Simulation summary

| Compound | Space group | Case | Theory | Result |
|---|---|---|---|---|
| W2Mn3Si | P63/mmc | -3.6% [0001] uniaxial strain | MACE-MPA-0 (machine-learned potential) | ΔE vs. the undeformed cell 14.16 meV/atom; uniaxial stress σ (positive in tension) -10.37 GPa |
| Ba2TiSnO6 | P4/mmm | ε_biax = +2.4% in the (001) plane | DFT (PBEsol) | ΔE vs. the undeformed cell 14.14 meV/atom; average in-plane stress (tensile positive) 6.995 GPa |